First-principles data

## gas-phase reaction Y(allyl)3 → Y(allyl)2 + allyl
CCSD(T)//PBE0-D3(BJ) results
remark: not checked against measurements; the program warned about an electronic state
bond dissociation enthalpy, ΔH_298: 311.9 kJ mol⁻¹

## gas-phase reaction MgPh2 → MgPh + Ph
CCSD(T)//PBE0-D3(BJ) results
remark: not checked against measurements
bond dissociation enthalpy, ΔH_298: 306.9 kJ mol⁻¹

## gas-phase reaction GaCl2(SH) → GaCl2 + SH
ωB97M-V//PBE0-D3(BJ) results
remark: not checked against measurements
bond dissociation enthalpy, ΔH_298: 333.6 kJ mol⁻¹
ΔG_rxn at 298 K and 1 bar: 289 kJ mol⁻¹
ΔG_rxn at 500 K and 1 bar: 259 kJ mol⁻¹
ΔG_rxn at 700 K and 1 bar: 228 kJ mol⁻¹

## gas-phase reaction AlCl(OiPr)2 → AlCl(OiPr) + OiPr
CCSD(T)//PBE0-D3(BJ) results
remark: not checked against measurements
bond dissociation enthalpy, ΔH_298: 487.7 kJ mol⁻¹